First-principles data

CsKScBiSe₄ in P2/m, #10 | DD-RSH-CAM | calculated direct gap E_g,dir 2.817 eV
Ca₂HgZnS₄ in R3m, #160 | DFT (r2SCAN) | calculated direct gap E_g,dir 1.407 eV
zirconium germanate in C2/m, #12, on the lattice of TiGeO4 | DD-r²SCANH | calculated direct gap E_g,dir 6.971 eV
Be₃Zn₂Se₅ in R3m, #160, on the lattice of Be3Zn2S5 | hybrid DFT (HSE06) | calculated direct gap E_g,dir 3.983 eV
barium titanate in Amm2, #38, +0.75% shear strain between [001] and [010] | DFT (LDA) | calculated direct gap E_g,dir 2.552 eV; vs experiment: unstrained BaTiO3 (P4mm): smallest direct gap = 3.05 eV (298 K, optical absorption)
ordered Ga₀.₂Sc₀.₈N in Imm2, #44 | hybrid DFT (HSE06) | calculated direct gap E_g,dir 3.830 eV
MgZn₂S₃ in Imm2, #44, on the lattice of MgZn2Se3 | HISS | calculated direct gap E_g,dir 3.511 eV
Sn₃SbO₄F₃ in R3, #146 | DD-r²SCANH | calculated direct gap E_g,dir 4.988 eV
HfZrS3Se in Pm, -1% uniaxial strain along [001] | HSE06+D3 | calculated direct gap E_g,dir 1.727 eV | ΔE vs. the undeformed cell 1.003 meV/atom | uniaxial stress σ (positive in tension) -1.290 GPa
silver hexafluoroantimonate in R3̄, #148, at 3 GPa | hybrid DFT (HSE06) | calculated direct gap E_g,dir 3.964 eV
hexagonal Na3Sb in P63/mmc, at 2 GPa | rSCAN | calculated direct gap E_g,dir 1.123 eV; vs experiment: Na3Sb (hexagonal, Na3As type, P63/mmc): band gap = 1.1 eV (n-type)
Ga₆P₂As₃Sb in Pmm2, #25 | HISS | calculated direct gap E_g,dir 1.516 eV
YLuO2H2 in P-4m2 | MS1 | calculated direct gap E_g,dir 4.328 eV
barium orthogermanate in Ama2, #40 | mBEEF | calculated direct gap E_g,dir 4.519 eV
Cs2PbSe2O8 in R-3m | DD-RSH-CAM | calculated direct gap E_g,dir 7.480 eV
Al7P3As4 in R3m, on the lattice of Ga7P3As4 | DFT (r2SCAN) | calculated direct gap E_g,dir 2.573 eV